Formula & Symmetry & Case & Theory & Result \\
\hline
K6OTe2 & Fm-3m, cubic & - & hybrid DFT (HSE06) & electron effective mass 0.31 m_0 \\
intermetallic TiWPtCu & Pmmm, orthorhombic & - & DFT-PBEsol & DOS within ~0.2 eV of EF 0.755 states/eV per atom; average electron speed at the Fermi level 4.138 10⁵ m/s; VRH shear modulus G 84.04 GPa; VRH-averaged elastic modulus E 224.7 GPa; ħω_p (directional average) 5.838 eV; direction-averaged ρλ 7.799 10⁻¹⁶ Ω m² \\
RbBrF2 & P63/mmc, hexagonal & ε_biax = -1% in the (0001) plane & AM05 & lowest Γ-point phonon frequency excluding acoustic modes (imaginary reported as negative) 12.68 1/cm \\
CaAg2S2 (calcium silver sulfide) & I41/amd, tetragonal & - & DFT-PBEsol & lowest Γ-point phonon frequency excluding acoustic modes (imaginary reported as negative) -33.31 1/cm; direction-averaged optical dielectric constant 7.636; static refractive index n(0) averaged over directions 2.763 \\